1. GaPCl8 (space group P-4m2): r2SCAN+D4 V/N 26.6 Å³/atom